DFT results

## reactant complex of the gas-phase abstraction Cu(iPr-amd) + NH2 → Cu(CH3CH(CH3)NC(CH3)NC(CH3)CH3) + NH3, doublet; iPr-amd: N,N'-diisopropylacetamidinate
ωB97X-D3(BJ) results
sum of atomic spin populations over the first reactant: 0.71

## transition state of the gas-phase abstraction ScCp2Cl + SiCl3 → ScCp2 + SiCl4, doublet path
ωB97X-D3(BJ) results
sum of atomic spin populations over the first reactant: 0.44

## transition structure for formation of Ru(CH3)3Cl and Al(CH3)2Cl via gas-phase ligand exchange of Ru(CH3)2Cl2 with Al(CH3)3, triplet path, step 2 of 2
ωB97X-D3(BJ) results
sum of atomic spin populations over the first reactant: 1.91

## entrance-channel complex of the gas-phase Nb(CH3O)5 + NH2 → Nb(CH3O)4(HCHO) + NH3 abstraction, doublet
ωB97X-D3(BJ) results
sum of atomic spin populations over the first reactant: 0.23